1. MoRu2Ni in Imm2, (100) face, 8.1 Å film: HSE06 calculated band gap 0.00 eV
2. LaPd4Hg in F-43m: r2SCAN lattice parameter along the a axis 7.670 Å, crystallographic density Dx 11.26 g/cm³, ⟨dNN⟩ 2.860 Å, Pd–neighbour distance averaged over the 6 closest atoms 2.712 Å